{"compound": "one Se atom on free-standing graphene with a divacancy whose 4 rim atoms each carry one H", "system": "saddle-point configuration for penetration", "method": "r2SCAN+rVV10", "distance to the membrane center plane [Å]": 0.07, "Bader charge on Se [e]": 0.31, "magnetic moment on Se within the projector augmented-wave sphere [Bohr magnetons]": 0.00, "shortest distance between the guest Se and the C atoms of the sheet [Å]": 1.99, "maximum displacement d_max of any atom in the sheet [Å]": 1.22, "energy cost of deforming the sheet [eV]": 4.88}
{"compound": "isolated N atom on free-standing 1L h-BN with a hexagonal six-atom pore whose 6 rim atoms are each bonded to one H", "system": "at the point of landing", "method": "r2SCAN+rVV10", "distance to the membrane center plane [Å]": 1.49, "Bader charge on N [e]": -0.64, "magnetic moment on N within the projector augmented-wave sphere [Bohr magnetons]": 0.66, "shortest distance from the guest N to the sheet's N [Å]": 1.51, "shortest distance between the guest N and the B atoms of the sheet [Å]": 1.51, "maximum displacement d_max of any atom in the sheet [Å]": 0.74}
{"compound": "1T-HfSe2 monolayer, free-standing, with adjacent upper-face and lower-face Se vacancies at minimum separation and one Re atom", "system": "transition-state structure for through-plane migration across the sheet", "method": "r2SCAN+rVV10", "atom-to-midplane distance of the sheet [Å]": 0.86, "Bader charge of Re [e]": -0.84, "d_min(Re–Hf) [Å]": 2.42, "d_min(Re–Se) [Å]": 2.67, "ΔE_def(sheet) [eV]": 1.58}
{"compound": "individual Ne atom on a defect-free, free-standing trigonal prismatic (1H) MoTe2 monolayer", "system": "at its minimum within the opening", "method": "r2SCAN+rVV10", "distance to the membrane center plane [Å]": 0.00, "Bader charge on Ne [e]": -0.15, "shortest distance between the guest Ne and the Mo atoms of the sheet [Å]": 2.26, "pore expansion ⟨Δr_∥⟩ (mean in-plane displacement of the nearest atoms, positive away from the guest) [Å]": 0.27, "maximum displacement d_max of any atom in the sheet [Å]": 0.28, "total spin magnetic moment [Bohr magnetons]": 0.00}
{"compound": "one Ar atom on free-standing pristine monolayer 1H-WSe2", "system": "at the transition state for passing through", "method": "r2SCAN+rVV10", "remark": "bonds of the sheet break open; new bonds form within the sheet", "distance to the membrane center plane [Å]": 1.06, "Bader charge on Ar [e]": -0.08, "shortest distance between the guest Ar and the W atoms of the sheet [Å]": 2.37, "pore expansion ⟨Δr_∥⟩ (mean in-plane displacement of the nearest atoms, positive away from the guest) [Å]": 1.59, "maximum displacement d_max of any atom in the sheet [Å]": 1.62, "energy cost of deforming the sheet [eV]": 7.37}
{"compound": "one O atom on free-standing graphene with a four-atom hole (one C and its three neighbours) whose 6 rim atoms each carry one H", "system": "saddle-point configuration for penetration", "method": "r2SCAN+rVV10", "distance to the membrane center plane [Å]": 0.88, "Bader charge on O [e]": -0.81, "magnetic moment on O within the projector augmented-wave sphere [Bohr magnetons]": 0.00, "shortest distance between the guest O and the C atoms of the sheet [Å]": 1.50, "maximum displacement d_max of any atom in the sheet [Å]": 0.36, "energy cost of deforming the sheet [eV]": 2.18}
{"compound": "one S atom on free-standing monolayer 1H-WS2 with two S vacancies, one in each face and as close as they can be", "system": "saddle-point configuration for penetration", "method": "r2SCAN+rVV10", "remark": "bonds of the sheet break open; changing places with one of the sheet's atoms may be far easier", "distance to the membrane center plane [Å]": 0.00, "Bader charge on S [e]": -0.89, "magnetic moment on S within the projector augmented-wave sphere [Bohr magnetons]": 0.09, "shortest distance between the guest S and the W atoms of the sheet [Å]": 2.21, "maximum displacement d_max of any atom in the sheet [Å]": 0.57, "energy cost of deforming the sheet [eV]": 4.29}
{"compound": "one Hf adatom on free-standing monolayer h-BN with a four-atom hole (one N and its three neighbours) whose 6 rim atoms are replaced by O", "system": "transition-state structure for through-plane migration across the sheet", "method": "r2SCAN+rVV10", "atom-to-midplane distance of the sheet [Å]": 0.02, "Bader charge of Hf [e]": 0.74, "m_Hirshfeld(Hf) [Bohr magnetons]": 1.95, "total magnetic moment [Bohr magnetons]": 2, "d_min(Hf–O) [Å]": 2.40, "d_min(Hf–B) [Å]": 2.79}
{"compound": "1T-ZrS2 monolayer, free-standing, with adjacent upper-face and lower-face S vacancies at minimum separation and one Ga atom", "system": "transition-state structure for through-plane migration across the sheet", "method": "r2SCAN+rVV10", "atom-to-midplane distance of the sheet [Å]": 0.01, "Bader charge of Ga [e]": -0.37, "d_min(Ga–Zr) [Å]": 2.61, "ΔE_def(sheet) [eV]": 1.19}
{"compound": "Nb single atom on defective free-standing 1H-WS2 monolayer with a seven-atom vacancy (1 W + its 6 S neighbours)", "system": "at the site where it adsorbs", "method": "r2SCAN+rVV10", "remark": "this method missed its lab check", "atom-to-midplane distance of the sheet [Å]": 0.59}
{"compound": "single Si atom on pristine freestanding graphene", "system": "saddle-point configuration for penetration", "method": "r2SCAN+rVV10", "remark": "bonds of the sheet break open", "distance to the membrane center plane [Å]": 1.28, "Bader charge on Si [e]": 1.95, "magnetic moment on Si within the projector augmented-wave sphere [Bohr magnetons]": 0.18, "shortest distance between the guest Si and the C atoms of the sheet [Å]": 1.82, "maximum displacement d_max of any atom in the sheet [Å]": 1.89, "energy cost of deforming the sheet [eV]": 12.91}
{"compound": "single Si atom on free-standing monolayer h-BN with a four-atom hole (one N and its three neighbours) whose 6 edge atoms are each terminated by one H", "system": "saddle-point configuration for penetration", "method": "r2SCAN+rVV10", "distance to the membrane center plane [Å]": 0.02, "Bader charge on Si [e]": 0.14, "magnetic moment on Si within the projector augmented-wave sphere [Bohr magnetons]": 0.00, "shortest distance between the guest Si and the N atoms of the sheet [Å]": 2.07, "maximum displacement d_max of any atom in the sheet [Å]": 1.13, "energy cost of deforming the sheet [eV]": 1.62}
{"compound": "Ti single atom on defective free-standing 1H-MoSe2 monolayer with a seven-atom vacancy (1 Mo + its 6 Se neighbours)", "system": "at the lowest-energy site", "method": "r2SCAN+rVV10", "atom-to-midplane distance of the sheet [Å]": 0.08, "m_Hirshfeld(Ti) [Bohr magnetons]": 0.00}